DFT results

r²SCAN gives the CaPt$_2$Al$_2$ (001) surface (#139) a surface energy of 1.19 J m-2.
QSGW gives Li$_2$CdGeO$_4$ (#121) a theoretical VBM–CBM gap of 6.26 eV.
HSE06 predicts that Ta$_2$Te$_2$O$_{11}$ (#15) has a theoretical direct band gap of 3.02 eV, a crystal density of 7.45 g cm⁻³ and an E$_{hull}$ (compound itself excluded from the hull) of 8 meV atom⁻¹.
r²SCAN predicts that Ni$_{12}$Cu$_5$Zn$_5$InTe$_2$ (#123) has a crystal density of 8.50 g cm⁻³, a cohesive energy per atom of 3.69 eV/atom and an electronic density of states at the Fermi level N(E$_F$) of 0.469 per eV per atom.